harmonic transition-state theory on r²SCAN+rVV10//rev-vdW-DF2 run on reaction Al(Me-amd)(C2H5)2* → Al(C2H5)2* + Me-amd* on Al-terminated NiAl(100), Me-amd: N,N'-dimethylacetamidinate (remark: the same calculation in rev-vdW-DF2 missed its lab check on barriers; a bond is so stretched that an adsorbate may be little more than its pieces) finished: log10 of the rate constant of the forward reaction in s⁻¹ at 200 °C = 4.5, log10 of the rate constant of the forward reaction in s⁻¹ at 300 °C = 6.1, log10 of the rate constant of the forward reaction in s⁻¹ at 400 °C = 7.2